Computed values

GGA-PBEsol gives Ti3VC2N2 [No. 8] a ΔH_f of -1.32 eV per atom.
r²SCAN gives a free-standing 2D crystal of MoS2 (-1.5% uniaxial strain along the shortest lattice vector) a strain-induced change in total energy of 2.997 meV atom⁻¹ and a uniaxial stress (tension positive) of -2.101 N/m.
r²SCAN+rVV10 predicts that tetragonal SnO has a ΔH_f of -1.45 eV per atom. In experiments on SnO (P4/nmm), the formation enthalpy is -285.8 kJ/mol (romarchite).
r²SCAN gives KLiNb2O6 [No. 160] an average volume per atom of 15.6 Å^3/atom.
TPSS predicts that CoPd2Ni [No. 8] has a total magnetic moment per atom of 0.83 μB per atom.
PBE+U gives MgTl2NiF7 [Imma] a total magnetic moment per atom of 0.00 μB per atom.
LDA gives Al2PAs [P3m1] (+1% uniaxial strain along [11-20]) an average transverse strain of -0.265 %.
GGA-PBE gives CoCuGe2 [No. 31] (biaxially strained by +0.5% in the (100) plane) a density of states within about 0.2 eV of the Fermi energy of 0.400 states/eV per atom.
PBE+D3(BJ) predicts that Janus SnSSe [No. 156] (biaxially strained by +1.6% in the (0001) plane) has a strain-induced change in total energy of 4.656 meV atom⁻¹ and an average in-plane stress (tensile positive) of 1.896 GPa.
LDA predicts that ThGeO4 [No. 88] (biaxially strained by +1.5% in the (001) plane) has a strain-induced change in total energy of 5.260 meV atom⁻¹ and an average in-plane stress (tensile positive) of 4.641 GPa.
vdW-DF-C09 gives Li2TaSbO6 [No. 148] a conduction-band effective mass of 0.62 m0.
PET-MAD-S 1.6 (machine-learned potential) gives Ga5InN6 [No. 10] a ΔH_f of -0.12 eV per atom.
rev-vdW-DF2 predicts that SiC [P63/mmc] (on the lattice of GeC) (remark: doubtful) has a directionally averaged hole effective mass (harmonic mean) of 0.480 m0. Experimentally, unstrained SiC (6H, P63mc) has a hole mass of 1 m_e.
GGA-PBEsol predicts that ZnB2CSi [No. 31] (at 1.5 GPa) has an average volume per atom of 12.0 Å^3/atom.
PBE+U predicts that EuCa9Zn5As10 [No. 8] has an average volume per atom of 24.0 Å^3/atom.
LDA+U predicts that CdCl2-type NiCl2 [R-3m] (at 3 GPa) has a total magnetic moment per atom of 0.67 μB per atom.